Computed values

orthorhombic TiTa(1 0 0) surface [Cmmm] (9.3 Å film) was studied in DFT (r2SCAN) (remark: doubtful: the cells may differ in a second way, such as a distortion that only some of them made, so their differences needn't come from the stated change), where its electron work function equals 4.56 eV.
Within DFT-LDA, a (0001) film of TaRu3 (about 9 Å thick, with Co for the outermost Ru) (remark: doubtful) is found to have an electron work function of 4.74 eV.
cubic TiIrZn2(1 1 0) surface [F-43m] (12.9 Å film) was studied in PBEsol+SOC (remark: doubtful: the cells may differ in a second way, such as a distortion that only some of them made, so their differences needn't come from the stated change), where its electron work function equals 4.36 eV.
Within LDA+U, tetragonal ErTiGe(0 0 1) surface [P4/nmm] (7.6 Å film) is found to have an electron work function of 2.88 eV.
tetragonal HfZr2Cu(1 1 0) surface [P4/mmm] (8.9 Å film) was studied in r2SCAN+D3(BJ)-ATM+SOC, where its electron work function equals 3.88 eV.
orthorhombic ordered Ta0.5Nb0.5Mo(0 1 0) surface [Cmm2] (9.2 Å film) was studied in HSE12, where its electron work function equals 4.80 eV.
The (100) surface of Nb5Au [Cmmm] (9.2 Å film) was studied in DFT-LDA, where its electron work function equals 4.74 eV.
monoclinic AlCu(0 1 0) surface [P21/m] (10.0 Å film) was studied in hybrid DFT (HSE06), where its electron work function equals 4.68 eV.
Within AM05, monoclinic ZrTi2Nb6(0 1 0) surface [C2/m] (6.9 Å film) is found to have an electron work function of 3.89 eV.
Within TM, the (001) surface of Ru5AuGa6 [Immm] (6.4 Å film) is found to have an electron work function of 4.82 eV.
orthorhombic IrB(1 0 0) surface [Cmcm] (8.1 Å film) was studied in r2SCAN+SOC, where its electron work function equals 5.01 eV.
Within DFT (PBEsol), tetragonal Ti2MnIn(1 1 0) surface [P4/mmm] (6.4 Å film) is found to have an electron work function of 4.48 eV.